Formula, Symmetry, System, Functional, Remark, Result
HfZrO4, Pc, "W on Hf's site next to a vacancy of Hf, polar orthorhombic phase, Hf and Zr in alternate (001) planes, charge -3, spin 1/2, about C1 symmetry", r2SCAN on HSE06 geometries, -, summed spin population Σρ(Hf) 0.01 electrons; summed spin population Σρ(O) 0.22 electrons; summed spin population Σρ(W) 0.72 electrons; summed spin population Σρ(Zr) 0.05 electrons
zinc-blende ZnSe, F-43m, "In on Zn's site next to Li on Zn's site, charge 0, Cs symmetry, local vibrational mode: the 3rd highest of 3, mainly a stretch of Se-Li", r2SCAN, -, harmonic frequency shift on replacing the defect's ⁷Li with ⁶Li 27.6 1/cm
adsorbed Co monomer on Cl-modified Cu(111) (¼ ML Cl), -, -, r2SCAN+rVV10, this method missed its lab check on metal adatoms; the added element's arrangement is assumed, "Ead, free-atom reference (negative for exothermic adsorption) -4.028 eV"
reaction HfHCp(NH)* → HfH(NH)* + (Cp)* on Hf/N-terminated HfN(100), -, -, harmonic transition-state theory on optB88-vdW//rev-vdW-DF2, the same calculation in rev-vdW-DF2 missed its lab check on barriers; the saddle has no imaginary mode on a rigid slab; a much lower path may exist; DFT didn't follow the whole path, "log10 of the forward rate coefficient in s⁻¹ at 200 °C -2.9; log10 of the forward rate coefficient in s⁻¹ at 300 °C -0.1; log10 of the forward rate coefficient in s⁻¹ at 400 °C 1.8; log10 of the reverse rate constant in s⁻¹ at 300 °C, per site at unit coverages 6.5"
gaseous SeO(OH), -, name: hydroxooxoselenium, binary-encounter-Bethe (BEB) theory on G0W0 levels//ωB97X-D3(BJ), not checked against measurements, Maxwell-averaged electron ionisation rate coefficient ⟨σv⟩ at Te = 2 eV 1.5e-16 m³/s; Maxwell-averaged electron ionisation rate coefficient ⟨σv⟩ at Te = 3 eV 1.2e-15 m³/s; Maxwell-averaged electron ionisation rate coefficient ⟨σv⟩ at Te = 5 eV 8.3e-15 m³/s; Maxwell-averaged electron ionisation rate coefficient ⟨σv⟩ at Te = 10 eV 4.5e-14 m³/s
InP, F-43m, "In PKA, single 17.2 eV recoil along [-1 -0.72 0.65] in a 144-atom cell at 0 K, 4-fold P coordination, launched 11° from the vector to a bonded neighbour, initial line of flight passing 0.5 Å from the P atom 2.5 Å ahead", HSE06 on r2SCAN geometries, not checked against measurements, trajectory maximum of E_pot − E_pot(perfect crystal) 14.30 eV
monoclinic HfO2, -, "(C_O + Sn_Hf) complex, charge +1, spin 1/2, on the O site with 3 Hf at a mean 2.08 Å, about C1 symmetry, nucleus: O with 4 Hf at 2.11 to 2.25 Å, 2.7 Å from the atom with the most spin", HSE06, this charge is never the stable one, ¹⁷O principal hyperfine coupling constant (smallest in magnitude) -6.67 MHz; ¹⁷O A-tensor eigenvalue of intermediate magnitude -6.75 MHz; ¹⁷O principal hyperfine coupling constant (largest in magnitude) -15.5 MHz; core spin-polarisation contribution to A_iso(¹⁷O) 2.04 MHz
"N-adatom 2×2 surface of GaN(0001), covered with H", -, "neutral Sb atom on N's site, 1.05 nm² slab cell", rev-vdW-DF2//r2SCAN+rVV10, r2SCAN+rVV10 missed its lab check; includes a rearrangement of the surface, "ΔE_seg from atomic layer 6 (top layer = 1) to a substitutional adatom site, negative if favourable -5.56 eV; 6th-to-2nd-layer segregation energy, negative when segregation is favoured -6.17 eV; ΔE(6→4), negative when favorable -0.51 eV"
amorphous In-Zn mixed oxide with a molar In-to-Zn ratio of 1:3, -, "Zn atom (neighbours O at 1.94, 2.00 and 2.04 Å; H at 1.58 Å; nearest metal Zn at 2.95 Å; 1.58 Å from the defect) at interstitial H (charge -1; as H on metal; nearest metals Zn at 1.6 Å, In at 1.9 Å, Zn at 2.4 Å, Zn at 3.1 Å and Zn at 3.4 Å)", r2SCAN, "not checked against measurements; a learned potential made the glass; usually not the lowest form at this charge; without the cell's charged background, about 0.2 eV higher per unit of positive charge; with the core hole its sign may differ", "Zn 1s BE shift (initial state only) vs. mean Zn BE of the defect-free film 0.42 eV; Zn 1s BE shift (initial state only, same atom, defective minus pristine) 0.59 eV"
bare anatase TiO2(001) surface, -, "etch step HCl(g) → Cl (on 1 Ti) + H (on 1 O), with the surface's Ti-O parted (HCl splitting its H-Cl bond, starting over Ti and O), lateral cell area of 1.28 nm²", ωB97M-V//r2SCAN+rVV10, "not checked against measurements; the surface is metastable, as it has a lower form", reaction energy relative to the separated reactants -2.15 eV
a single Sb adatom on Au(100), -, -, RPBE, the same calculation in r2SCAN+rVV10 missed its lab check on barriers, lowest hopping diffusion barrier 0.853 eV
MoS2, P63/mmc, "2H polytype, in tension along [10-10], other stresses relaxed", r2SCAN+rVV10, -, separation of the molybdenum–sulfur neighbours most extended by the load at 27.5% applied tensile strain 2.806 Å; separation of the molybdenum–sulfur neighbours most extended by the load at 30% applied tensile strain 2.875 Å
a-Si3N4 with 4.3 NH2 sites/nm² and 4.3 NH sites/nm², -, "band of the N-H stretch of hydrogen-bonded NH bonded to two Si (one mode per cell) at the reacting site before the step N-H* + Hf(NMe2)4 → N-Hf(NMe2)3* + HNMe2, lateral cell size 1.2 nm²", PBEsol, "one small patch, and a learned potential made the glass", mean bond distance of the stretching bonds 1.032 Å
amorphous In-Zn mixed oxide with a molar In-to-Zn ratio of 1:1, -, "In atom (bonded to 5 O and 1 H; to 5 O without the defect; 2.08 Å from the defect) at an O vacancy with one H 3.4 Å away (charge -1; as H on metal; the missing O was bonded to 3 In and 1 Zn; the metals nearest to the vacant site are Zn at 1.6 Å, In at 1.9 Å, In at 1.9 Å, In at 2.8 Å and In at 3.4 Å)", LAK on r2SCAN geometries, "such values missed their lab check, which had only other elements; a learned potential made the glass; it may ionize in a larger cell; metals trap two of the electrons, and in HSE06 such forms are almost never as stable as charge +1", ¹¹⁵In quadrupolar coupling constant C_Q -146 MHz
ordered Mg0.5Zn0.5O, Pmc21, "N_i, atomically ordered alloy", r2SCAN with HSE06 band edges, a lower state may be missing; such peaks were too low in GaN, peak emission energy Eem for hole capture at charge 0 (if radiative) 1.40 eV
gas-phase proton-transfer reaction MoH(O)2Br + H2 → MoH2(O)2 + HBr, -, -, collision-limit rate theory on CCSD(T)//ωB97X-D3(BJ), "the same calculation in ωB97M-V missed its lab check on rates; no saddle was found, and the real rate may be far lower", upper bound on log10 k_HPL at 100 °C (k in cm³/molecule/s) -29.4; upper bound on log10 k_HPL at 200 °C (k in cm³/molecule/s) -25.0; upper bound on log10 k_HPL at 300 °C (k in cm³/molecule/s) -22.2; upper bound on log10 k_HPL at 400 °C (k in cm³/molecule/s) -20.1
amorphous Ga-Zn mixed oxide with a molar Ga-to-Zn ratio of 1:2, -, "O atom (neighbours Zn at 1.80 Å (which has 3 O), Ga at 1.89 Å (4 O), Zn at 1.99 Å (5 O), Zn at 2.16 Å (4 O); 3.59 Å from the defect) at an O vacancy (charge +2; the missing O was bonded to 1 Ga and 3 Zn; nearest metals Zn at 2.5 Å, Zn at 2.7 Å, Zn at 2.8 Å, Zn at 2.9 Å and Ga at 3.0 Å), broadening = 1 eV, energy calibrated to expt. ZnO peak", r2SCAN with half a core hole, not checked against measurements; a learned potential made the glass; includes a lasting rearrangement of the glass, "O K-edge absorption cross section at the 1st of 3 peaks 1.08 Mb; O K-edge XANES peak height (absolute cross section, 2nd of 3 peaks) 1.08 Mb; O K-edge XAS peak height (absolute cross section, 3rd of 3 peaks) 0.43 Mb"
rutile SnO2, P42/mnm, "Co on Sn's site, net spin 2 μB at charge +1 and 1 μB at charge 0", HISS, "the spin is unsure; a lower electronic state was found; such barriers missed their lab check, and real ones can be far lower", "Marcus-theory energy barrier to electron capture, initial charge +1 0.70 eV; classical hole-capture energy barrier from the crossing of the configuration-coordinate curves, initial charge 0 0.01 eV; Marcus hole-capture barrier, q = 0 0.01 eV"
"threefold-coordinated Si atom with one dangling bond and three O neighbours, near the interface between SiO2 and Si0.75Ge0.25(001) strained to the Si lattice", -, "3.6 Å into the amorphous SiO2 from interface 2, total charge +1, reaction: Si-H → bare Si + H on a nearby anion", HISS + transition-state theory with a kT/h prefactor, "one path at one site in one model; a carrier stays in the bands, so the reacting atoms have another charge; the same calculation in HSE06 missed its lab check", "log10(kf/s⁻¹) with zero-point energy correction at 125 °C -37.7; log10(kf/s⁻¹) with zero-point energy correction at 400 °C -16.8; log10 of the reverse-reaction rate per second with zero-point vibrational energy correction, 125 °C -2.1; log10 of the reverse-reaction rate per second with zero-point vibrational energy correction, 400 °C 4.3"
a-InGaZnO4 model prepared by cooling at 3 K/ps, -, "O atom (bonded to 1 In and 3 Zn at 1.89 to 2.21 Å), quenched, defect-free, sample ID 6", r2SCAN with semicore states, such values missed their lab check; a learned potential made the glass, electric quadrupole coupling constant C_Q of the O-17 nucleus -1.65 MHz
reaction Al(CH3)3* → Al(CH3)2* + CH3* on Al-terminated RuAl(100) precovered with 1.9 chd per nm², -, "1.61 nm² cell, chd: 1,3-cyclohexadiene", harmonic transition-state theory on optB88-vdW//rev-vdW-DF2, the same calculation in rev-vdW-DF2 missed its lab check on clean surfaces' barriers, "log10 of the forward rate coefficient in s⁻¹ at 200 °C 4.7; log10 of the forward rate coefficient in s⁻¹ at 300 °C 6.2; log10 of the forward rate coefficient in s⁻¹ at 400 °C 7.2; log10 of the reactive sticking coefficient at 300 °C, neglecting site blocking by the layer -0.2"
amorphous In-Ga mixed oxide with a molar In-to-Ga ratio of 1:1, -, "O atom (bonded to 2 In and 1 Ga at 1.81 to 2.16 Å), quenched, defect-free, sample ID 5", r2SCAN with semicore states, such values missed their lab check; a learned potential made the glass, electric quadrupole coupling constant C_Q of the O-17 nucleus -4.25 MHz
bond scission in SiHI2* yielding SiI2* + H* on Si-terminated HfSi(210) (axes chosen so that b < c < a), -, -, RPBE//rev-vdW-DF2, not checked against measurements; an adsorbate has partly split, reaction energy at infinite separation of the adsorbed species 0.11 eV
gaseous AsH(OiPr)2, -, name: diisopropoxyarsine, binary-encounter-Bethe (BEB) theory on G0W0 levels//ωB97X-D3(BJ), not checked against measurements, total electron-impact ionization cross section at 70 eV 25.0 Å²; total electron-impact ionization cross section at 100 eV 24.5 Å²; total electron-impact ionization cross section at 200 eV 19.5 Å²; total electron-impact ionization cross section at 500 eV 11.5 Å²; total electron-impact ionization cross section at 1000 eV 6.96 Å²
MgCl2 in its bulk form, R-3m, etch reaction MgCl2(s) + 2 H2O(g) → Mg(OH)2(g) + 2 HCl(g), RPBE//r2SCAN+rVV10, only r2SCAN+rVV10 has a lab check's verdict, overall reaction energy per removed atom 3.28 eV
3C-SiC, F-43m, "Fe_Si, total magnetic moment 3 μB for q = +1 and 4 μB for q = 0", HSE06, "such barriers missed their lab check, and real ones can be far lower", "Marcus-theory energy barrier to electron capture, initial charge +1 1.67 eV; Marcus hole-capture barrier, q = 0 0.06 eV"
amorphous Ga-Zn mixed oxide with a molar Ga-to-Zn ratio of 1:1, -, "O atom (neighbours Ga at 1.87 Å (which has 4 O), Ga at 1.89 Å (4 O), Ga at 1.91 Å (3 O); 2.98 Å from the defect) at an O vacancy (charge 0; the missing O was bonded to 1 Ga and 2 Zn; nearest metals Ga at 1.4 Å, Zn at 1.5 Å, Zn at 1.8 Å, Ga at 3.3 Å and Ga at 3.4 Å), broadening = 1 eV, energy calibrated to expt. ZnO peak", r2SCAN with half a core hole, not checked against measurements; a learned potential made the glass, peak photoabsorption cross section in the single-peaked O K-edge spectrum 1.52 Mb
the reaction CH3CH(CH3)OH* → CH3CH(CH2)OH* + H* on Ru(0001) precovered with 2.0 CH2CHCHCH2 per nm², -, 1.02 nm² cell, harmonic transition-state theory on optB88-vdW//rev-vdW-DF2, "the same calculation in rev-vdW-DF2 missed its lab check on clean surfaces' barriers; any barrier to entering the layer is left out; may be too fast, as any rise to the separated fragments isn't counted", "log10 of the reactive sticking coefficient at 300 °C, neglecting site blocking by the layer -4.0"
reaction Ir(hfac)(CO)2(g) + 2 HCOOH(g) → Ir(s) + CF3CHO(g) + 7 CO(g) + 1/2 H2(g) + 3 HF(g), -, hfac: hexafluoroacetylacetonate, ωB97M(2) with measured sublimation enthalpies, the same calculation in ωB97M-V missed its lab check, "change in enthalpy on reaction, ΔH, at 298 K 3.55 eV"
La_i in amorphous ZrSiO4, -, "charge state q = +2, lowest-energy site per supercell, averaged over supercells", r2SCAN, this method missed its lab check; a learned potential made the glass; charge or spin leaves the guest in some cells, distance from La to its nearest neighbor 2.41 Å
reaction NiCp(NO)* → Ni(cyclo[CCHCHCHCH])(NO)* + H* on Si-terminated NiSi2(111) precovered with 5.2 CH3 per nm², -, simulation cell of 1.15 nm² in the surface plane, rev-vdW-DF2, -, "carbon-hydrogen distance in the activated complex (bond being broken) 1.52 Å; abs(ν_imag) at the TS, rigid slab 1125 1/cm; Bader charge on the adsorbate in the transition state (net) -0.87 e; ZPE correction to the forward barrier -0.19 eV"
GaAs, -, "(Ga_As + Vac_As) complex, overall spin moment 1 μB when the defect charge is 0, 0 μB when it is -1, metastable arrangement when it is -1", r2SCAN + one-dimensional multiphonon theory with HSE06 coupling, "other routes probably dominate; such values missed their lab check badly, and real capture can be far faster", electron capture cross section by direct multiphonon emission at 300 K for the defect in charge state 0 1e-19 cm²